Computed values

Al on Ga's site next to Li on Ga's site in wurtzite GaN in P63mc (charge -1, spin 1/2, about C1 symmetry, nucleus: Ga with 4 N at 1.93 to 1.96 Å, 1.94 Å from the atom with the most spin, the higher in isotropic coupling's size of 2 such) was studied in PBEsol on HSE06 geometries, where its ⁶⁹Ga quadrupolar coupling constant CQ equals 13.8 MHz and its Voronoi spin population of the atom equals -0.002 electrons. A complex of a gallium atom occupying a silicon lattice site and a sulfur atom occupying a carbon lattice site in 4H-carborundum (4H polytype, charge 0, spin 1/2, on the hexagonal site of C and the hexagonal site of Si, about C1 symmetry, nucleus: C with 4 Si at 1.87 to 1.90 Å, 4.52 Å from the atom with the most spin) was studied in DD-PBE0 on HSE06 geometries (remark: may not be the lowest state of this charge; the cell is far too small for this state; sensitive to the k-mesh), where its Voronoi spin population of the atom equals 0.010 electrons. Within optB88-vdW//rev-vdW-DF2, the reaction CH3CHCH2N(CH3)CH3* → CH3CHCH2* + N(CH3)2* on Al/Cu-terminated θ-CuAl2(101) (remark: not checked against measurements) is found to have a reaction energy relative to isolated adsorbed species, without coadsorbate interactions of -0.20 eV. Within r2SCAN with HSE06 band edges, a gold atom occupying a zinc lattice site in ordered Mg0.25Zn0.75Se in P-43m (atomically ordered alloy, growth limit most favourable to defect formation, gold and zinc chemical potentials of 0 and -1.44 eV, respectively, measured from the elements) (remark: not checked against measurements) is found to have a formation energy in the -1 charge state with the Fermi level at the valence band maximum of 2.31 eV and a defect formation enthalpy with the Fermi energy at midgap of 0.99 eV. Within r2SCAN + Kubo-Greenwood on PBEsol geometries, Ge randomly substituted for Cu in copper (Cu) in Fm-3m (concentration of 5.8 per 100 host sites, no thermal vibrations, isotropic average) is found to have a residual electrical resistivity of 14.9 μΩ·cm and a residual resistivity per unit defect concentration of 2.6 μΩ cm per % of sites. layered hexagonal AlN alloyed with Be and Sn (25% and 25% of the cation sublattice, respectively), flat layers imposed (fully relaxed Al24Be12Sn12N48 supercell, one special quasi-random structure) was studied in LDA (remark: not checked against measurements), where its lattice parameter a equals 3.248 Å and its c-axis lattice constant equals 4.541 Å. Within r2SCAN, an In atom (bonded to 7 O; 3.68 Å from the defect) at an O vacancy with one H 4.0 Å away (charge -1; as H on metal; the missing O was bonded to 2 In and 2 Zn; the metals nearest to the vacant site are Ga at 1.6 Å, In at 1.6 Å, Zn at 2.1 Å, Ga at 3.2 Å and Zn at 3.4 Å) in a-InGaZnO (In:Ga:Zn = 3:1:1) (remark: such values missed their lab check, which had only other elements; a learned potential made the glass; it may ionize in a larger cell; metals trap two of the electrons, and in HSE06 such forms are almost never as stable as charge +1; the sign means little, as η is near 1) is found to have a nuclear quadrupole interaction constant C_Q(¹¹⁵In) of -184 MHz and an electric field gradient asymmetry parameter of 0.99. A carbon atom occupying an oxygen lattice site in wurtzite zinc monoxide in P63mc was studied in DD-RSH-CAM (remark: this charge state isn't settled), where its nearest-neighbor C-O distance (charge state +6) equals 1.26 Å and its off-center displacement of C (charge state +6) equals 2.13 Å. Within r2SCAN, an O atom (bonded to 3 In; 3.88 Å from the defect) at an O vacancy (charge +2; the missing O was bonded to 2 In and 2 Zn; nearest metals Zn at 2.3 Å, In at 2.4 Å, In at 2.4 Å, Zn at 2.7 Å and In at 3.8 Å) in non-crystalline In-Zn oxide of metal composition In:Zn = 5:1 (remark: such values missed their lab check; a learned potential made the glass) is found to have a ¹⁷O NMR quadrupolar coupling parameter C_Q of 3.17 MHz and an electric field gradient asymmetry parameter of 0.54. The reaction O-Mn(EtCp)* + H2O + H2O → O-Mn(OH)* + EtCpH + H2O (co-reactant's ligand exchange; following O-H* + Mn(EtCp)2 → O-Mn(EtCp)* + EtCpH; the grafted Mn is bonded to one O and one OH of the surface) on OH-terminated α-cristobalite SiO2(101), 4.9 single SiOH/nm² (1.63 nm² slab cell) was studied in transition-state theory on HSE06-D3(BJ)//r2SCAN+rVV10 (remark: r2SCAN+rVV10 missed its lab check on barriers; the products lie above the transition state), where its base-10 logarithm of the rate constant (s⁻¹) at 100 °C, with the adsorbed state as the initial state equals -1.7, its base-10 logarithm of the rate constant (s⁻¹) at 200 °C, with the adsorbed state as the initial state equals 1.2, its base-10 logarithm of the rate constant (s⁻¹) at 300 °C, with the adsorbed state as the initial state equals 3.1 and its base-10 logarithm of the rate constant (s⁻¹) at 400 °C, with the adsorbed state as the initial state equals 4.4. wurtzite-structure AlN containing 4.17 at.% magnesium and 4.17 at.% germanium relative to total cations (zero pressure, single Al44Mg2Ge2N48 SQS realization, uniform (no nucleation or domain walls) switching through the layered hexagonal structure) was studied in LDA (remark: not checked against measurements), where its ferroelectric switching barrier equals 201.1 meV per formula unit, its energy of the switched state referenced to the as-built state, dopants staying on the same sites equals 1.5 meV per formula unit and its ½ΔP on switching, c-axis component equals 135.5 μC/cm2. Within HSE06 (partly with r2SCAN force constants) + T-matrix, Mg on Ga's site in alpha-Ga2O3 in R-3c (charge -1) (remark: not checked against measurements; the defect's scattering is probably a little low; a charged defect's resonance can depend on the cell's size) is found to have a lowest phonon scattering resonance frequency (sharp or broad) from phase-shift analysis of 4.8 THz. The band of the In-O stretch of O bonded to In and Mo (mixed with the skeletal bend at Mo bonded to As, Cl and two O; skeletal bend at In bonded to three As and O; one mode per cell) at the reacting site after the step MoO2Cl2 → MoO2Cl* + Cl* on bare InAs(110) (1.6 nm² cell) was studied in PBEsol (remark: not checked against measurements; the product may have lower forms; rough, from few k-points), where its infrared band strength per cell, summed over the two in-plane axes equals 67 km/mol. Within r2SCAN ΔSCF, a Ga atom (neighbours O at 1.80, 1.84 and 1.91 Å; H at 1.59 Å; nearest metal Ga at 3.02 Å; 1.59 Å from the defect) at an O vacancy with one H 3.4 Å away (charge -1; as H on metal; the missing O was bonded to 2 Ga and 2 Zn; the metals nearest to the vacant site are Zn at 1.3 Å, Zn at 1.6 Å, Ga at 2.3 Å, In at 2.8 Å and Ga at 3.2 Å) in a-InGaZnO4 model prepared by cooling at 3 K/ps (remark: not checked against measurements; a learned potential made the glass; it may ionize in a larger cell; metals trap two of the electrons, and in HSE06 such forms are almost never as stable as charge +1; without the cell's charged background, about 0.2 eV higher per unit of positive charge) is found to have a Ga 2p core-level binding energy shift relative to the Ga average in the defect-free film of -0.34 eV. the oxygen dangling bond (two hafnium neighbors) with added hydrogen close to the interface of amorphous HfO2 on single-layer WS2 (in the amorphous HfO2, 1.4 Å away from interface 2) was studied in HSE06+D3(BJ) (remark: one site in one model; shallow levels aren't counted; a lower structure may be missing), where its equilibrium defect charge for any Fermi-level position within the band gap of monolayer WS2 equals 0.00 e. An N atom (bonded to 2 C and Hf; one of 2 alike) of intact adsorbed Hf(NMe2)4 on hydroxylated monoclinic ZrO2(-111), with 4.5 bridging OH per nm² (coverage 0.75 per nm²) was studied in r2SCAN ΔSCF on r2SCAN+rVV10 geometries (remark: its lab check passed, but had no case like this; a bond of the surface opens), where its binding energy Eb of the nitrogen 1s level with respect to the vacuum level of the surface without adsorbates (calibrated to one measured line) equals 402.19 eV. Within HSE06 on r2SCAN+rVV10 geometries, Ba-doped Sr4Ti3O10 (Ruddlesden-Popper phase, 2 Sr replaced per 2 formula units) (most stable of the configurations tested, unstressed, monoclinic Cm) (remark: not checked against measurements) is found to have a calculated band gap Eg of 3.31 eV. Within PBEsol, interstitial C at the coincidence interface of B20 CoSi(001) with O-terminated α-quartz SiO2(0001) (areal solute density 1/1.54 nm⁻², commensurate 8:7 surface cells, θ = 0°, ε(SiO2) = 2.9%, 1.8%) (remark: the same calculation in r2SCAN missed its lab check; an idealized interface, with no sites tried inside the SiO2; the partner has distorted; the host has moments that may be an artifact; the interface was relaxed in a higher electronic state; the fracture surfaces are metastable; the conductor would break within itself first; the bare oxygen-rich face may have a lower form) is found to have a free-surface minus interface segregation energy per solute atom (Rice-Wang, negative = embrittling), with the solute on the CoSi fracture surface of -0.29 eV. the formation of C* and O* from CO* on Ir(211) already covered by 9.1 CO per nm² (simulation cell of 1.09 nm² in the surface plane) was studied in r2SCAN+rVV10//rev-vdW-DF2 (remark: the same calculation in rev-vdW-DF2 missed its lab check on clean surfaces' barriers), where its intrinsic activation energy of the surface step, from the adsorbed reactant equals 2.84 eV, its reverse activation energy relative to the separately adsorbed products equals 1.23 eV, its transition-state energy relative to the gas-phase reactant equals 0.98 eV and its ΔETS relative to the clean surface (gas-phase reference for both) equals 1.59 eV. Within r2SCAN, an excess argon atom in a-WN (averaged over cells) (remark: not checked against measurements; leaves out a cell with no converged saddle; a learned potential made the glass) is found to have a zero-point correction to the activation energy of permeation (from Ar gas) of 0.05 eV. An In atom (bonded to 5 O; 3.92 Å from the defect) at interstitial H (charge -1; as a hydroxyl; nearest metals In at 2.7 Å, In at 2.8 Å, In at 2.9 Å, In at 3.2 Å and In at 3.7 Å) in amorphous In2O3 was studied in HSE06 on r2SCAN geometries (remark: such values missed their lab check, which had only other elements; a learned potential made the glass; metals trap two of the electrons, and in HSE06 such forms are almost never as stable as charge +1), where its nuclear quadrupole interaction constant C_Q(¹¹⁵In) equals -151 MHz. Within r2SCAN, an O vacancy plus S close to the interface between orthorhombic-phase Hf0.5Zr0.5O2(100) and amorphous SiO2 (in o-Hf0.5Zr0.5O2, 0.7 Å away from interface 1) (remark: one site in one model; not checked against measurements) is found to have an E_bind of S (isolated-atom reference, positive = stable against loss of the atom), same charge +1 with and without the atom of 2.46 eV, an E_bind of S (isolated-atom reference, positive = stable against loss of the atom), same charge 0 with and without the atom of 5.23 eV and a binding energy (positive if bound) relative to a free S atom (Fermi level at the CBM of orthorhombic Hf0.5Zr0.5O2) of 5.23 eV. a Ga dangling bond (backed by three N) with Ge in place of the Ga near the interface of Si3N4 on the polar faces of Al0.25Ga0.75N (0.6 Å into the Al0.25Ga0.75N from interface 1, the metal face, (0001), of Al0.25Ga0.75N against Si3N4) was studied in HSE06 (remark: one site in one model; this method missed its lab check), where its A_iso(73Ge) of the atom with the highest spin population, q = +1 equals -380.8 MHz. The etch step H(g) → H (on the site's neighbour N), with the surface's Si-N parted (the first reaction of H• near the Si-N back bond of (*N)2SiF2; once the site has reacted with 1 HF) on amorphous Si3N4 with F and NH surface densities of 4.3 and 4.3 nm⁻², respectively (near the site: one N that starts bonded to Si at 1.72, Si at 1.74 and Si at 1.77 Å, 1.16 nm² cell) was studied in rev-vdW-DF2//r2SCAN+rVV10 (remark: not checked against measurements; one patch of a glass that a learned potential made; one site of one small amorphous model; the surface is metastable, as it has a lower form), where its binding energy of the reactant to the surface (negative if bound) equals -0.11 eV. rutile GeO2 (P42/mnm) doped with W on 4.17% of the Ge sites (1.5×10²¹ cm⁻³) (periodic array of neutral dopants, at the undoped r2SCAN lattice, site symmetry mmm) was studied in r2SCAN (remark: not checked against measurements; another form is close in energy, and other methods may prefer it), where its avg. NN bond length at the W atom equals 1.984 Å, its smallest first-neighbour distance around tungsten equals 1.966 Å, its largest first-shell W–neighbor separation equals 1.993 Å, its displacement of the W atom from its ideal lattice site equals 0.00 Å, its total magnetic moment per dopant equals 1.93 μB and its mean NN distance dNN of the replaced atom (undoped host) equals 1.888 Å. Within HISS, a niobium atom occupying a cadmium lattice site in zinc-blende cadmium(II) telluride (spin magnetic moments of 1 and 2 μB in charge states +2 and +1, respectively) (remark: such values missed their lab check) is found to have a free-to-bound emission linewidth at 0 K (electron capture in charge state +2) of 0.17 eV. A complex of an aluminum atom occupying an yttrium lattice site and an aluminum atom occupying an yttrium lattice site in cubic yttrium(III) oxide in Ia-3 (charge -1, spin 1/2, on the Y site with 6 O at a mean 2.28 Å and the Y site with 6 O at a mean 2.28 Å, about C1 symmetry, nucleus: Y with 6 O at 2.23 to 2.39 Å, 3.76 Å from the atom with the most spin) was studied in r2SCAN on HSE06 geometries, where its Voronoi spin population of the atom equals 0.176 electrons. gas-phase ligand exchange between TiF4 and In(CH3)3 to form Ti(CH3)F3 and In(CH3)2F was studied in transition-state theory with Eckart tunneling on CCSD(T)//ωB97X-D3(BJ) (remark: not checked against measurements; a lower saddle may exist; overstated, as the saddle lies below the reactants; its basis overbinds saddles with such heavy atoms, so the barrier is probably too low), where its log10(k∞/cm³ molecule⁻¹ s⁻¹) at 100 °C equals -18.3, its log10(k∞/cm³ molecule⁻¹ s⁻¹) at 200 °C equals -16.2, its log10(k∞/cm³ molecule⁻¹ s⁻¹) at 300 °C equals -15.0 and its log10(k∞/cm³ molecule⁻¹ s⁻¹) at 400 °C equals -14.4. An O atom (bonded to 2 Ga and 1 Zn; 2.88 Å from the defect) at interstitial H (charge -1; as H on metal; nearest metals Zn at 1.7 Å, Zn at 1.7 Å, Ga at 2.5 Å, Ga at 3.1 Å and Ga at 3.3 Å) in amorphous Ga-Zn oxide (Ga:Zn = 2:1) was studied in LAK on r2SCAN geometries (remark: such values missed their lab check; a learned potential made the glass; usually not the lowest form at this charge; includes a lasting rearrangement of the glass; the sign means little, as η is near 1), where its ¹⁷O NMR quadrupolar coupling parameter C_Q equals 6.08 MHz. An O atom (bonded to 1 Ga and 3 Zn; 2.61 Å from the defect) at interstitial H (charge -1; as a hydroxyl; nearest metals Zn at 2.2 Å, Zn at 2.4 Å, Zn at 2.4 Å, Zn at 2.4 Å and Zn at 2.7 Å) in non-crystalline Ga-Zn oxide of metal composition Ga:Zn = 1:2 was studied in r2SCAN (remark: not checked against measurements; a learned potential made the glass; metals trap two of the electrons, and in HSE06 such forms are almost never as stable as charge +1; includes a lasting rearrangement of the glass; without the cell's charged background, about 0.2 eV higher per unit of positive charge; with the core hole its sign may differ), where its initial-state O 1s core-level binding energy shift relative to the O average in the defect-free film equals -0.35 eV and its change in the atom's initial-state O 1s binding energy on introducing the defect equals -0.52 eV. Within HSE06 ΔSCF on r2SCAN geometries, an O atom (neighbours In at 2.09 Å (which has 5 O), In at 2.10 Å (5 O), In at 2.14 Å (6 O); 2.57 Å from the defect) at interstitial H (charge -1; as H on metal; nearest metals In at 1.8 Å, In at 2.2 Å, Ga at 3.0 Å, Zn at 3.6 Å and In at 3.7 Å) in amorphous In-Ga-Zn oxide (In:Ga:Zn = 3:2:1) (remark: not checked against measurements; a learned potential made the glass; usually not the lowest form at this charge; includes a lasting rearrangement of the glass; without the cell's charged background, about 0.2 eV higher per unit of positive charge) is found to have an O 1s core-level binding energy shift relative to the O average in the defect-free film of -0.77 eV. The band of the Hf-Cl stretch of Cl bonded to Hf (the lower in wavenumber of 2 such; one mode per cell) at the reacting site after the step N-H* + HfCl4 → N-HfCl3* + HCl on amine-functionalized monoclinic HfO2(001) (3.8 bridging NH2 per nm², 3.8 bridging OH per nm²) (lateral cell size 1.1 nm²) was studied in PBEsol (remark: not checked against measurements; the product may have lower forms; less sure, as it couples to atoms that were held), where its out-of-plane IR intensity per cell equals 11 km/mol.